First-principles data

A neutral vacancy on the Ba sublattice in Al6BaRh (No. 123) (32 atoms/cell) was studied in HSE12s+SOC, where its density of states within about 0.4 eV of the Fermi level equals 0.352 states/eV per atom.
Within r2SCAN, Cd substituting for Ga (site 3 of 4) in Ga6PSb5 (Pmm2) (1 in 24) (remark: doubtful) is found to have a substitution energy of 0.69 eV.
Within HSEsol, RuInO4 (P2/c) (remark: not the ground state) is found to have a calculated band gap of 1.37 eV.
A neutral Pt-on-Al antisite defect in Al3PtTa2 (No. 166) (24 atoms/cell) was studied in rev-vdW-DF2, where its density of states within about 0.4 eV of the Fermi level equals 0.550 states/eV per atom.
Within r2SCAN+SOC, a neutral vacancy on the S sublattice (site 8 of 8) in NbS8Ta2W (No. 156) (48-atom supercell, elemental reference states) (remark: doubtful: it includes the strain energy of another functional's geometry) is found to have a formation energy of 3.66 eV.
Within HSE06, substitutional Ag on the Au site (3-fold site) in Au4Si4Y3 (No. 71) (12.5% Ag substitution) is found to have a density of states within about 0.4 eV of the Fermi level of 0.293 states/eV per atom.
MgP2 (No. 33) was studied in MACE-MPA-0 (machine-learned potential), where its shear modulus (Hill average) equals 15.66 GPa, its Young's modulus (Hill average) equals 42.94 GPa, its Poisson's ratio (Hill average) equals 0.371, its longitudinal speed of sound in a polycrystal equals 6.064 km/s, its transverse speed of sound in a polycrystal equals 2.743 km/s and its elastic Debye temperature equals 324.1 K.
A neutral vacancy on the Ag sublattice (site 2 of 2) in Ag6AuPd (No. 187) (24 atoms/cell) was studied in AM05, where its density of states within about 0.4 eV of the Fermi level equals 0.294 states/eV per atom.